InAlP2 [P-4m2] / RPBE / lowest optical phonon at the zone centre (negative if imaginary): 105.5 cm⁻¹
tetragonal potassium strontium niobium oxide (KSrNb<sub>2</sub>O<sub>6</sub>) [P4/mmm] / MACE-MPA-0 (machine-learned potential) / lowest optical phonon at the zone centre (negative if imaginary): 68.53 cm⁻¹
FeIr2Ni4Ge [P4/mmm] / DFT-PBE / lowest optical phonon at the zone centre (negative if imaginary): 76.31 cm⁻¹
cubic calcium zirconium tin oxide (Ca<sub>2</sub>ZrSnO<sub>6</sub>) [Fm-3m] / MACE-MPA-0 (machine-learned potential) / lowest optical phonon at the zone centre (negative if imaginary): -229.6 cm⁻¹
trigonal Ag<sub>3</sub>In intermetallic [P-3m1], biaxially strained by -1.2% in the (0001) plane / PET-OMat-S (machine-learned potential) / lowest optical phonon at the zone centre (negative if imaginary): 56.70 cm⁻¹
rhombohedral magnesium metagermanate (MgGeO<sub>3</sub>) [R32], lattice parameters set to MgSnO<sub>3</sub> values / MACE-MPA-0+D3(BJ) (machine-learned potential) / lowest optical phonon at the zone centre (negative if imaginary): 141.3 cm⁻¹
Ag3SCl [R3] / PET-MAD-S 1.6 (machine-learned potential) / lowest optical phonon at the zone centre (negative if imaginary): 37.89 cm⁻¹
cubic MgScAgTl intermetallic [F-43m] / DFT-r2SCAN / lowest optical phonon at the zone centre (negative if imaginary): 78.47 cm⁻¹
orthorhombic hafnium ruthenium titanium oxide (Hf<sub>2</sub>RuTiO<sub>8</sub>) [C222] / MACE-MPA-0 (machine-learned potential) / lowest optical phonon at the zone centre (negative if imaginary): 61.84 cm⁻¹
tetragonal CoNiAl<sub>2</sub> intermetallic [P4/mmm], +2.4% biaxial strain parallel to (100), zero out-of-plane strain / DFT-PBEsol / lowest optical phonon at the zone centre (negative if imaginary): 167.3 cm⁻¹
monoclinic titanium chromium nitride (TiCrN<sub>2</sub>) [P2/m] / MACE-MPA-0 (machine-learned potential) / lowest optical phonon at the zone centre (negative if imaginary): 60.86 cm⁻¹
rhombohedral cobalt nickel silicide (Co<sub>2</sub>Ni<sub>3</sub>Si<sub>10</sub>) [R-3m] / PET-OMat-S (machine-learned potential) / lowest optical phonon at the zone centre (negative if imaginary): 58.85 cm⁻¹
rhombohedral indium gallium aluminum selenide (In<sub>2</sub>GaAlSe<sub>6</sub>) [R3] / MACE-MPA-0 (machine-learned potential) / lowest optical phonon at the zone centre (negative if imaginary): 31.59 cm⁻¹
orthorhombic InSbPAs [Pmm2] / MACE-MPA-0 (machine-learned potential) / lowest optical phonon at the zone centre (negative if imaginary): -119.0 cm⁻¹
Sn2CO [R-3m] / DFT-PBE / lowest optical phonon at the zone centre (negative if imaginary): -291.2 cm⁻¹
CdZnS2 [P3m1] / r2SCAN+rVV10 / lowest optical phonon at the zone centre (negative if imaginary): 51.61 cm⁻¹